First-principles data

[DFT-LDA] zirconium gallium oxide Zr3GaO (space group Cmcm, no. 63), interstitial hydrogen: binding energy Eb of one inserted H atom = 0.94 eV, ΔV on adding one H atom = 1.3 Å3, change in total magnetic moment of the cell on adding one H atom = 0.00 μ_B
[r2SCAN meta-GGA] D024 TiPd3 (space group P63/mmc, no. 194), interstitial hydrogen: binding energy Eb of one inserted H atom = -0.41 eV, ΔV on adding one H atom = 3.2 Å3, change in total magnetic moment of the cell on adding one H atom = 0.00 μ_B
[r2SCAN+rVV10] Cd5 Se4 Te1 (space group P3m1, no. 156), interstitial hydrogen (remark: may include the filling of a band): binding energy Eb of one inserted H atom = -1.86 eV
[r2SCAN meta-GGA] Pt5In intermetallic (space group Cmmm, no. 65), interstitial hydrogen: binding energy Eb of one inserted H atom = -0.41 eV, ΔV on adding one H atom = 4.2 Å3, change in total magnetic moment of the cell on adding one H atom = 0.00 μ_B
[r2SCAN meta-GGA] nickel silicide Ni7Si3 (space group C2/m, no. 12), interstitial hydrogen: binding energy Eb of one inserted H atom = -0.09 eV, ΔV on adding one H atom = 2.5 Å3, change in total magnetic moment of the cell on adding one H atom = 0.00 μ_B
[r2SCAN+rVV10] scandium bismuth telluride Sc4Bi3Te (space group Cmmm, no. 65), interstitial hydrogen: binding energy Eb of one inserted H atom = -0.65 eV, ΔV on adding one H atom = 5.9 Å3, change in total magnetic moment of the cell on adding one H atom = 0.00 μ_B
[r2SCAN meta-GGA] IrB (space group P-6m2), interstitial H: binding energy Eb of one inserted H atom = -1.19 eV, ΔV on adding one H atom = 3.1 Å3, change in total magnetic moment of the cell on adding one H atom = 0.00 μ_B
[r2SCAN meta-GGA] hexagonal close-packed thulium, interstitial hydrogen (remark: 4f moments left out): binding energy Eb of one inserted H atom = 1.09 eV, ΔV on adding one H atom = 2.3 Å3, change in total magnetic moment of the cell on adding one H atom = -0.75 μ_B
[r2SCAN meta-GGA] vanadium carbide V8C7 (space group P4332, no. 212), interstitial hydrogen: binding energy Eb of one inserted H atom = 0.03 eV, ΔV on adding one H atom = 0.1 Å3, change in total magnetic moment of the cell on adding one H atom = 0.00 μ_B
[r2SCAN meta-GGA] zirconium tantalum nitride Zr3Ta3N (space group Fd-3m, no. 227), interstitial hydrogen: binding energy Eb of one inserted H atom = 0.80 eV, ΔV on adding one H atom = 3.2 Å3, change in total magnetic moment of the cell on adding one H atom = 0.00 μ_B
[r2SCAN meta-GGA] nickel germanide Ni5Ge2 (space group P63cm, no. 185), interstitial hydrogen: binding energy Eb of one inserted H atom = -0.35 eV, ΔV on adding one H atom = 2.6 Å3, change in total magnetic moment of the cell on adding one H atom = 0.00 μ_B
[r2SCAN meta-GGA] lanthanum palladium arsenide LaPd6As4 (space group P-6m2, no. 187), interstitial hydrogen: binding energy Eb of one inserted H atom = -0.51 eV, ΔV on adding one H atom = 15.8 Å3, change in total magnetic moment of the cell on adding one H atom = 0.00 μ_B
[r2SCAN meta-GGA] tantalum niobium boride TaNb2B4 (space group Immm, no. 71), interstitial hydrogen: binding energy Eb of one inserted H atom = -0.86 eV, ΔV on adding one H atom = 2.3 Å3, change in total magnetic moment of the cell on adding one H atom = 0.00 μ_B
[r2SCAN meta-GGA] Ni5Pt7 intermetallic (space group C2/m, no. 12), interstitial hydrogen: binding energy Eb of one inserted H atom = -0.22 eV, ΔV on adding one H atom = 3.1 Å3, change in total magnetic moment of the cell on adding one H atom = -0.60 μ_B, total moment difference M_tot(host) − M_tot(host + one H atom) = 0.60 μ_B
[r2SCAN meta-GGA] PrNi intermetallic (space group Cmcm, no. 63), interstitial hydrogen (remark: 4f moments left out): binding energy Eb of one inserted H atom = 0.58 eV, ΔV on adding one H atom = 7.9 Å3, change in total magnetic moment of the cell on adding one H atom = 0.00 μ_B
[r2SCAN meta-GGA] As4 Sc5 Te1 (space group Immm, no. 71), interstitial hydrogen: binding energy Eb of one inserted H atom = -0.98 eV, ΔV on adding one H atom = 3.3 Å3, change in total magnetic moment of the cell on adding one H atom = 0.00 μ_B
[r2SCAN meta-GGA] Co13Ir2 intermetallic (space group P-1, no. 2), interstitial hydrogen: binding energy Eb of one inserted H atom = -0.34 eV, ΔV on adding one H atom = 2.2 Å3, change in total magnetic moment of the cell on adding one H atom = -0.21 μ_B, total moment difference M_tot(host) − M_tot(host + one H atom) = 0.21 μ_B
[r2SCAN meta-GGA] titanium gallium carbide Ti8GaC4 (space group I4/m, no. 87), interstitial hydrogen: binding energy Eb of one inserted H atom = 0.67 eV, ΔV on adding one H atom = 0.4 Å3, change in total magnetic moment of the cell on adding one H atom = 0.00 μ_B
[r2SCAN meta-GGA] iron aluminum silicide Fe5AlSi4 (space group P4/mmm, no. 123), interstitial hydrogen: binding energy Eb of one inserted H atom = -0.52 eV, ΔV on adding one H atom = 2.1 Å3, change in total magnetic moment of the cell on adding one H atom = 0.00 μ_B
[r2SCAN meta-GGA] Ni2Sn intermetallic (space group P63/mmc, no. 194), interstitial hydrogen: binding energy Eb of one inserted H atom = -0.37 eV, ΔV on adding one H atom = 3.9 Å3, change in total magnetic moment of the cell on adding one H atom = 0.00 μ_B
[r2SCAN meta-GGA] LaZn11 intermetallic (space group I41/amd, no. 141), interstitial hydrogen: binding energy Eb of one inserted H atom = -0.65 eV, ΔV on adding one H atom = 4.3 Å3, change in total magnetic moment of the cell on adding one H atom = 0.00 μ_B
[r2SCAN meta-GGA] PrNi2 (space group Fd-3m), interstitial H (remark: 4f moments left out): binding energy Eb of one inserted H atom = 0.29 eV, ΔV on adding one H atom = 4.7 Å3, change in total magnetic moment of the cell on adding one H atom = 0.00 μ_B
[r2SCAN meta-GGA] ZrNbC2 (space group R-3m), interstitial H: binding energy Eb of one inserted H atom = -1.34 eV, ΔV on adding one H atom = 2.8 Å3, change in total magnetic moment of the cell on adding one H atom = 0.00 μ_B
[r2SCAN meta-GGA] TiRh4In3 (space group I4/mmm), interstitial H: binding energy Eb of one inserted H atom = -0.35 eV, ΔV on adding one H atom = 4.1 Å3, change in total magnetic moment of the cell on adding one H atom = 0.00 μ_B
[r2SCAN meta-GGA] Ir2BeGa intermetallic (space group Fm-3m, no. 225), interstitial hydrogen: binding energy Eb of one inserted H atom = -0.78 eV, ΔV on adding one H atom = 3.5 Å3, change in total magnetic moment of the cell on adding one H atom = 0.00 μ_B